With DFT-PBEsol, we obtain for the (010) face of orthorhombic Ru3Co2Cu intermetallic (space group Amm2) (6.6-Å-thick slab) a surface energy σ of 3.01 J m⁻².